DFT results

At the TASK level, HgGe2SnS4 (space group Cmmm) shows a DOS near EF (about ±0.2 eV) of 0.124 states/eV per atom.
According to r²SCAN, Sr2IrPtGa4 (space group Amm2) (-1.5% biaxial strain in the (001) plane) has a DOS near EF (about ±0.2 eV) of 0.432 states/eV per atom, an E_strained − E_unstrained of 5.446 meV atom⁻¹ and an average in-plane normal stress (+ tensile, − compressive) of -2.502 GPa.
At the GGA-PBEsol level, W2CrTaC3 (space group R3m, no. 160) shows a DOS near EF (about ±0.2 eV) of 0.547 states/eV per atom.
At the TASK level, Ni2PdPtFe4 (space group Cmmm, no. 65) (at 5 GPa) shows a DOS near EF (about ±0.2 eV) of 0.561 states/eV per atom, a DOS spin polarization near EF of -59.07 % and a largest local spin magnetic moment μ_spin of 3.145 μB.
According to LDA, SnSe (space group P63/mmc, no. 194) (on the lattice of SnS) has a DOS near EF (about ±0.2 eV) of 0.268 states/eV per atom and a ⟨vF⟩ of 7.843 10⁵ m/s.
According to TPSS, Sc2AsSe (space group Pmmn, no. 59) has a DOS near EF (about ±0.2 eV) of 0.383 states/eV per atom.
According to rev-vdW-DF2, Sc2YGe4 (space group Immm, no. 71) (on the lattice of YSc2Si4) has a DOS near EF (about ±0.2 eV) of 0.324 states/eV per atom.
At the r²SCAN level, RuYPO (space group P4/nmm, no. 129) (-0.5% biaxial strain in the (001) plane) shows a DOS near EF (about ±0.2 eV) of 0.278 states/eV per atom, an E_strained − E_unstrained of 0.701 meV atom⁻¹ and an average in-plane normal stress (+ tensile, − compressive) of -1.396 GPa.